First-principles data

formula & space group & case & theory & result & experimental value \\
\hline
SnSi$_{5}$ & P3m1, No. 156 & - & DFT (PBE) & unit-cell parameter a 4.002 Å; unit-cell parameter c 9.848 Å; crystal density 3.151 g cm⁻³; mean nearest-neighbor separation 2.401 Å; shortest distance between non-H atoms 2.354 Å & - \\
HfTiO4 & I41md & - & HSEsol & calculated smallest direct gap 4.100 eV & - \\
MoO2Br2 & - & Cl substituting for O (site 2 of 2) in a sheet, 12.5% Cl & DFT (PBE) & workfunction 6.0 eV & - \\
TaSnS$_{2}$Se$_{2}$ & P2/m, No. 10 & - & PBE+D3(BJ) & DOS within ~0.2 eV of E$_{F}$ 0.386 states/eV per atom & - \\
PtCu3 & Pm-3m & (111) surface, 4.3 Å film & DFT (PBEsol) & workfunction 5.1 eV & - \\
Nb & Im-3m & (110) surface, 11.7 Å film & DFT (r2SCAN) & DOS within ~0.2 eV of E$_{F}$ 1.369 states/eV per atom & - \\
cubic SnO$_{2}$(001) & Pa$\bar{3}$, No. 205 & 10.2 Å film & DFT (PBEsol) & ionisation energy 7.4 eV & SnO2 (P42/mnm): ionisation energy = 7.9 eV \\
ordered Sc$_{0.6}$Ga$_{0.2}$Al$_{0.1}$In$_{0.1}$N & Amm2, No. 38 & - & DFT (PBEsol) & E$_{f}$ -1.3 eV atom⁻¹ & - \\
NbW$_{2}$V$_{3}$C$_{3}$ & R3, No. 146 & - & DFT (r2SCAN) & E$_{f}$ -0.4 eV atom⁻¹ & - \\
Hf$_{2}$ZrS$_{2}$Se$_{4}$ & Cm, No. 8 & two-dimensional (2D) nanosheet, 2 layers & DFT (LDA) & EA 5.4 eV & - \\
ordered LiTa$_{0.5}$Nb$_{0.5}$O$_{3}$(010) & Amm2, No. 38 & 9.8 Å film & DFT (PBE) & ionisation energy 7.7 eV & - \\
HgZnSSe & P3m1 & - & hybrid DFT (HSE06) & calculated smallest direct gap 0.828 eV & - \\